First-principles data

B4 Ca2 Fe5 (Fmmm, #69) by r²SCAN → real relative permittivity (n² − k²) at 633 nm 5.6, Im(ε) at 633 nm 15
Ni6 Pt1 Ru1 (P4/mmm, #123) by r²SCAN → real relative permittivity (n² − k²) at 633 nm -13, Im(ε) at 633 nm 31